rev-vdW-DF2 gives the reaction CHOH* → CH* + OH* on Si-terminated TaSi2(10-12) (remark: not checked against measurements; the surface itself rearranges) an energy of reaction with all species adsorbed separately of -1.78 eV.
PBE0-D3(BJ) predicts that the gas-phase reaction SiMe3(CF3) → SiMe2(CF3) + Me has a R(Si-C_LG) in the reactant, LG = leaving group of 1.863 Å, a total WMBO to the leaving ligand of 0.91, a compliance-based force constant of the bond that breaks of 295 N/m, a Bader charge of the leaving ligand in the reactant of -0.68 e and a non-ZPE-corrected dissociation energy to fragments in their unrelaxed geometries of 429 kJ/mol.
ωB97M-V//r2SCAN+rVV10 gives the reaction O-H* + WCl5 → O-WCl4* + HCl on a-HfO2 with a surface OH coverage of 6.7 per nm² (1.19 nm² cell) (remark: r2SCAN+rVV10 missed its lab check on barriers; a higher saddle may lie on the way; includes a rearrangement of the surface; one patch of a glass that a learned potential made; other bonds change too; the saddle may be that of another motion) a barrier height measured from the adsorbed state of 0.94 eV.
r2SCAN+rVV10 predicts that a surface Cu atom (bonded to 9 Cu, and to C of the adsorbate; 0.1 Å above the adsorbate-free surface's top heavy atom; one of 3 alike) beside intact adsorbed CF on bare Cu(111) (coverage 1.14 per nm²) has a lower end of the Cu–Cu bond-length range of 2.49 Å, a maximum Cu–Cu bond length of 2.62 Å and a Cu(surface)-C(adsorbate) bond distance of 1.91 Å.
ωB97M-V predicts that the gas-phase reaction Y(MeCp)3 + HF → Y(MeCp)2F + MeCpH (remark: not checked against measurements; the reactants first form a complex; the barrier from the reactants' complex may be much higher) has a ΔH^‡ at 298 K for one step, referenced to isolated reactants of -33.2 kJ/mol, an apparent Gibbs free energy barrier of the single step at 298 K and 1 bar, relative to infinitely separated reactants of 5 kJ/mol, an apparent Gibbs free energy barrier of the single step at 500 K and 1 bar, relative to infinitely separated reactants of 32 kJ/mol, an apparent Gibbs free energy barrier of the single step at 700 K and 1 bar, relative to infinitely separated reactants of 60 kJ/mol and an entropic term ΔS‡ of the one-step barrier at 298 K and 1 bar, measured from separated reactants of -128 J/(mol K).
r2SCAN+rVV10 predicts that the etch step (*NH)2(*O)SiF + H2O(g) → (*NH)2SiF(OH) + *OH (H2O breaking the Si-O back bond; NH in place of two of the site's O neighbours) on low-cristobalite SiO2(101) carrying 4.9 single silanol (≡Si–OH) sites per nm² (1.63 nm² cell) has a r(Si–O) (newly formed bond, product) of 1.64 Å and a r(O–H) (newly formed bond, product) of 0.98 Å.
RPBE predicts that TaN [P-6m2] (WC-type structure, in shear on (10-10) along [0001], other stresses relaxed) (remark: the same calculation in r2SCAN missed its lab check) has an ideal shear strength (ISS) taken as the first peak in true stress of 23.4 GPa.
r2SCAN+rVV10 gives wurtzite GaN with B on 4.17% of the cation sites ((0001) film at +1% biaxial strain, one quasi-random Ga46B2N48 cell) an average QTAIM atomic charge of Ga of 1.66 e, an average QTAIM atomic charge of B of 2.19 e and an average QTAIM atomic charge of N of -1.68 e.